DFT results

r2SCAN+rVV10 gives bis(N,N'-diisopropylacetamidinato)cobalt adsorbed on amorphous SiO2 surface bearing 4.1 OH groups per nm² (slab cell with a surface area of 1.45 nm²) (remark: one patch of a glass that a learned potential made; the slab has a lower form) a shortest N–H distance between the molecule and the surface (N in the molecule, H in the surface) of 1.67 Å, a maximum adsorption-induced Co–N bond stretching in the molecule of 3 % and a Bader net charge of the adsorbate of 0.11 e.